Calculated properties

According to HSE06 (relaxed in HSE06), N on O's site in amorphous InGaZnO4 (cooled at 3 K/ps) (at an O site originally bonded to Ga at 1.82 Å, Zn at 1.91 Å, In at 2.07 Å) (remark: a learned potential made the glass; not checked against measurements, and a related check on crystals missed; one site in one model) has an energy change on filling the oxygen vacancy from ½N2 (charge 0 before and -1 after, Fermi level at the conduction band edge, negative if favourable) of 0.28 eV and an energy change on filling the oxygen vacancy from ½N2 (charge +2 before and -1 after, Fermi level at the conduction band edge, negative if favourable) of -1.42 eV.